Simulation summary

PBEsol run on Nb11Hf (C2/m), neutral niobium monovacancy (site 3 of 5), supercell size: 36 atoms, chemical potential limit: Nb-rich finished: defect formation energy = 2.79 eV
GAM run on Rh7Sc3P4 (C2/m), neutral phosphorus monovacancy (5-fold site), 28-atom simulation cell finished: density of states N(E) averaged over approximately E_F ± 0.4 eV = 0.537 states/eV per atom
r²SCAN run on In5Ge, (010) film, about 8 Å thick, with Ga for the outermost In (remark: doubtful) finished: density of states N(E) averaged over approximately E_F ± 0.2 eV = 0.399 states/eV per atom
r²SCAN run on AlFeO4 (I4_1md) (remark: not the ground state) finished: length of lattice vector a = 6.180 Å, c lattice constant = 5.607 Å
HSE06 run on AlNiCo2 (I-4m2), neutral nickel-on-cobalt antisite (site 2 of 2), 32-atom simulation cell finished: density of states N(E) averaged over approximately E_F ± 0.4 eV = 0.338 states/eV per atom, electron spin polarization in an energy window around E_F = -19.32 %, total spin moment per cell = 28.45 Bohr magnetons, highest spin magnetic moment among all atomic sites = 1.954 Bohr magnetons
r²SCAN run on ordered Hf0.5Zr2.5Cu5 (I4/mmm) finished: formation enthalpy = -0.12 eV per atom
r²SCAN run on IrTiZr (C2/m), yttrium-on-zirconium substitution, sublattice concentration 1/12 finished: density of states N(E) averaged over approximately E_F ± 0.4 eV = 0.723 states/eV per atom
rev-vdW-DF2 run on SnPdLa (P-62m), (10-10) face, 13.1 Å thick film finished: computed band gap E_g = 0.00 eV
HSE06 run on NaCoCaBaN (Imma) finished: computed band gap E_g = 0.00 eV
r²SCAN run on stishovite (silicon(IV) oxide) finished: formation enthalpy = -2.88 eV per atom [experimental value: formation enthalpy -874.4 kJ/mol, or -3.0207 eV/atom (stishovite, 298 K)]
HSE06 run on Zn3Pd2Ti (P4mm), (110) face, 6.7 Å thick film (remark: doubtful) finished: electron spin polarization in an energy window around E_F = 0.48 %
r2SCAN+D3(BJ)-ATM run on LiH3NI (P2_1), neutral hydrogen monovacancy (site 3 of 3), 24-atom simulation cell (remark: doubtful: differences from other cells or methods may come from unequal k-meshes, smearings or other settings) finished: highest spin magnetic moment among all atomic sites = 0.314 Bohr magnetons
SCAN run on Li2O (Pnma) finished: computed largest spacing between adjacent energy levels near the Fermi level = 6.561 eV, computed E_LUMO − E_HOMO = 6.561 eV [experimental value: Li2O (Fm-3m): band gap 8.0 eV (single crystal)]
MS1 run on BiYO3 (R-3), (0001) face, 19.7 Å thick film finished: EA = 3.30 eV
r²SCAN run on Ir2NiCu2Al3 (Cmm2), neutral Cu vacancy, 32-atom cell finished: mean outward displacement of first-shell atoms from the defect site = -0.041 Å, maximum displacement of a host atom from its unrelaxed position = 0.201 Å
PBEsol run on PtCaAs (I4_1md), silicon-on-arsenic substitution (site 1 of 3), with 16.7% silicon finished: density of states N(E) averaged over approximately E_F ± 0.4 eV = 0.421 states/eV per atom